DFT results

[r²SCAN+U+rVV10] monoclinic Sr2VCl6 [No. 14]: VB effective density of states at 300 K = 3e+20 cm^-3, energy offset ΔE to the next same-spin valence band = 0.00 eV, absolute energy difference between the majority- and minority-spin VBMs = 2.28 eV
[r²SCAN+U] CuFeF6 [R-3]: VB effective density of states at 300 K = 2.4e+20 cm^-3, energy offset ΔE to the next same-spin valence band = 0.09 eV, absolute energy difference between the majority- and minority-spin VBMs = 0.25 eV